DFT results

crystal	symmetry	system	method	remark	result	lab value
rhombohedral BeBiO3	R3	-	GGA-PBEsol	doubtful	static dielectric constant κ 18.1	-
tetragonal MgCuAgHfTe4	I-4	-	optB86b-vdW	-	calculated bandgap energy 1.06 eV	-
Ti2AlN	P63/mmc	+3.38% shear strain between [0001] and [11-20]	GGA-PBEsol	-	electron-phonon resistivity at 300 K 18.9 μΩ·cm	unstrained Ti2AlN (P63/mmc): resistivity = 34.3 μΩ cm (300 K, residual resistivity ratio 2.8)
orthorhombic Ba2Au	Cmce	-	TPSS	doubtful: it includes the strain energy of another functional's geometry	formation enthalpy -0.45 eV/atom	-